DFT results

| formula | case | theory | remark | core-level O 1s binding-energy shift (relative to its element's mean in the defect-free film, mean over 8 sites) [eV] | core-level O 1s binding-energy shift (relative to its element's mean in the defect-free film, lowest of 8 sites) [eV] | core-level O 1s binding-energy shift (relative to its element's mean in the defect-free film, highest of 8 sites) [eV] |
|---|---|---|---|---|---|---|
| InGaZnO₄ (amorphous, low density, 5.24 g/cm³) | hydroxyl's O at an O vacancy holding two H (charge +2) | r2SCAN ΔSCF | a learned potential made the glass; without the cell's charged background, about 0.2 eV higher per unit of positive charge; some sites include a lasting rearrangement of the glass | 1.53 | 0.87 | 2.33 |